Calculated properties

ZrN (space group Fm-3m), Hf migration by the vacancy mechanism, on Zr's site, paired with a vacancy of Zr, rich limits set by the pure elements or spontaneous vacancies, ignoring other compounds
functional: r2SCAN
remark: this method missed its lab check; diffusion in real samples may be far faster
Ea for diffusion, equilibrium cv, Zr-rich: 6.69 eV
Ea for diffusion, equilibrium cv, N-rich: 4.47 eV

IrO2 (space group P42/mnm), Zr diffusing by the vacancy mechanism, Ir-site species + V_Ir pair, chemical-potential range cut off by elemental precipitation or spontaneous vacancies, stability against other compounds not imposed
functional: RPBE on r2SCAN geometries
remark: the same calculation in r2SCAN missed its lab check; a structure wasn't relaxed in its final electronic state; diffusion in real samples may be far faster
Ea for diffusion, equilibrium cv, Ir-rich: 6.25 eV
Ea for diffusion, equilibrium cv, O-rich: 4.43 eV

Ti2N (space group P42/mnm), V migration by the vacancy mechanism, on Ti's site, paired with a vacancy of Ti, rich limits set by the pure elements or spontaneous vacancies, ignoring other compounds
functional: optB86b-vdW on r2SCAN geometries
remark: the same calculation in r2SCAN missed its lab check; diffusion in real samples may be far faster
Ea for diffusion, equilibrium cv, Ti-rich: 6.58 eV
Ea for diffusion, equilibrium cv, N-rich: 4.40 eV

TaSi2 (space group P6222), K diffusing by the vacancy mechanism, Si-site species + V_Si pair, chemical-potential range cut off by elemental precipitation or spontaneous vacancies, stability against other compounds not imposed
functional: PBEsol on r2SCAN geometries
remark: the same calculation in r2SCAN missed its lab check; diffusion in real samples may be far faster
Ea for diffusion, equilibrium cv, Ta-rich: 2.04 eV
Ea for diffusion, equilibrium cv, Si-rich: 2.91 eV

HfN (space group Fm-3m), Zr diffusing by the vacancy mechanism, Hf-site species + V_Hf pair, chemical-potential range cut off by elemental precipitation or spontaneous vacancies, stability against other compounds not imposed
functional: r2SCAN
remark: this method missed its lab check; diffusion in real samples may be far faster
Ea for diffusion, equilibrium cv, Hf-rich: 5.63 eV
Ea for diffusion, equilibrium cv, N-rich: 4.75 eV

HfC (space group Fm-3m), Ge diffusing by the vacancy mechanism, C-site species + V_C pair, chemical-potential range cut off by elemental precipitation or spontaneous vacancies, stability against other compounds not imposed
functional: r2SCAN
remark: this method missed its lab check; diffusion in real samples may be far faster
Ea for diffusion, equilibrium cv, Hf-rich: 3.47 eV
Ea for diffusion, equilibrium cv, C-rich: 4.91 eV

Ti2AlN (space group P63/mmc), La diffusing by the vacancy mechanism, replacing aluminum, with an aluminum-site vacancy as its partner
functional: optB86b-vdW on r2SCAN geometries
remark: the same calculation in r2SCAN missed its lab check; diffusion in real samples may be far faster
activation energy of diffusion with equilibrium vacancies, referenced to bulk Al: 3.23 eV

RhAl (space group Pm-3m), Zr migration by the vacancy mechanism, on Al's site, paired with a vacancy of Al, rich limits set by the pure elements or spontaneous vacancies, ignoring other compounds
functional: PBEsol on r2SCAN geometries
remark: the same calculation in r2SCAN missed its lab check; diffusion in real samples may be far faster
Ea for diffusion, equilibrium cv, Rh-rich: 2.29 eV
Ea for diffusion, equilibrium cv, Al-rich: 4.23 eV

MoC (space group P-6m2), Ge diffusing by the vacancy mechanism, C-site species + V_C pair, chemical-potential range cut off by elemental precipitation or spontaneous vacancies, stability against other compounds not imposed
functional: optB86b-vdW on r2SCAN geometries
remark: the same calculation in r2SCAN missed its lab check; diffusion in real samples may be far faster
Ea for diffusion, equilibrium cv, Mo-rich: 4.17 eV
Ea for diffusion, equilibrium cv, C-rich: 4.62 eV

ScAl (space group Pm-3m), Na diffusing by the vacancy mechanism, Sc-site species + V_Sc pair, chemical-potential range cut off by elemental precipitation or spontaneous vacancies, stability against other compounds not imposed
functional: RPBE on r2SCAN geometries
remark: the same calculation in r2SCAN missed its lab check; the whole cell distorts, so it may depend on the cell's size; an upper bound; diffusion in real samples may be far faster
Ea for diffusion, equilibrium cv, Sc-rich: 2.51 eV
Ea for diffusion, equilibrium cv, Al-rich: 1.65 eV

OsAl (space group Pm-3m), Fe diffusing by the vacancy mechanism, Os-site species + V_Os pair, chemical-potential range cut off by elemental precipitation or spontaneous vacancies, stability against other compounds not imposed
functional: RPBE on r2SCAN geometries
remark: the same calculation in r2SCAN missed its lab check; an upper bound; diffusion in real samples may be far faster
Ea for diffusion, equilibrium cv, Os-rich: 3.83 eV
Ea for diffusion, equilibrium cv, Al-rich: 3.11 eV

AuAl2 (space group Fm-3m), Ru migration by the vacancy mechanism, on Al's site, paired with a vacancy of Al, rich limits set by the pure elements or spontaneous vacancies, ignoring other compounds
functional: r2SCAN
remark: this method missed its lab check; an upper bound; diffusion in real samples may be far faster
Ea for diffusion, equilibrium cv, Au-rich: 2.02 eV
Ea for diffusion, equilibrium cv, Al-rich: 2.75 eV